First-principles data

In8Se7S (space group R3m) by GW (G0W0@r2SCAN) → computed energy band gap 1.41 eV
Hf2TiO6 (space group P42/mnm), (001) surface, 4.7 Å film by HSE06 → surface energy per unit area 2.61 J/m2
WMoS3Se (space group #6), 2D form, 2L by PBE0@PBE (remark: doubtful) → ionization energy 6.21 eV
C38-type MnAlGe by r2SCAN → magnetic moment per atom 0.78 μB per atom [expt.: saturation moment per atom = 0.567 μB (Cu2Sb type)]
La5Ru3Al2 (space group #199), neutral lanthanum vacancy (V_La) (16-fold site), 40-atom simulation cell, with respect to the elemental phases by vdW-DF2 (remark: doubtful: it includes the strain energy of another functional's geometry) → ΔEf 1.83 eV
BaSr3Zn2 (space group #99), lanthanum on the strontium site (La_Sr) (13-fold site), on 1 of 12 sublattice sites by r2SCAN (remark: doubtful) → substitution energy 0.02 eV
PdGaF6 (space group P-1) by r2SCAN → a-axis length 4.925 Å, b 4.936 Å, cell parameter along the c axis 5.307 Å
Rb2TlInO4 (space group #10), neutral indium vacancy (V_In), 32-atom simulation cell, with respect to the elemental phases by HSE06 (remark: doubtful: it includes the strain energy of another functional's geometry) → ΔEf 9.44 eV
15R-ZnS, niobium on the zinc site (Nb_Zn) (site 4 of 5), x_Nb = 6.67% by r2SCAN (remark: doubtful: two programs disagree under PBEsol) → largest on-site spin moment 1.853 μB
Ba2V3O9 (space group #4), tantalum on the vanadium site (Ta_V) (site 2 of 3), on 1 of 6 sublattice sites by r2SCAN → a-axis length 8.241 Å, b 6.039 Å, cell parameter along the c axis 9.356 Å, mean distance between the dopant and its 4 nearest neighbours 1.850 Å, change in average atomic volume 1.660 %
La5P4S (space group #12), boron on the phosphorus site (B_P) (site 1 of 2), on 1 of 12 sublattice sites by r2SCAN → a-axis length 7.372 Å, b 21.30 Å, cell parameter along the c axis 4.261 Å, mean distance between the dopant and its 6 nearest neighbours 2.923 Å, change in average atomic volume -0.614 %
Mn4Co3Ni (space group P4/mmm), neutral Co-on-Mn antisite (next to 4 Co and 4 Ni), 32-atom cell, from the pure elements by PBEsol → ΔEf 0.40 eV